Computed values

LaNi2SnGe (P4/nmm) was studied in DFT (r2SCAN), where its unscreened Drude plasma energy equals 4.20 eV, its smallest principal Drude plasma energy ħω_p equals 3.38 eV, its energy of the lowest-lying plasmon equals 14.60 eV, its Q_LSP (−ε′/ε″) at 633 nm equals 0.03, its fraction of incident sunlight absorbed by an opaque specimen equals 45 % and its VLT (10 nm film) equals 35 %.
Within DFT (r2SCAN), Pd3PtSn (Pnma) is found to have an unscreened Drude plasma energy of 3.34 eV, a smallest principal Drude plasma energy ħω_p of 2.95 eV, a Q_LSP (−ε′/ε″) at 633 nm of 0.40, a fraction of incident sunlight absorbed by an opaque specimen of 35 %, a VLT (10 nm film) of 21 % and a width of the photon-energy range with hyperbolic dispersion of 0.00 eV.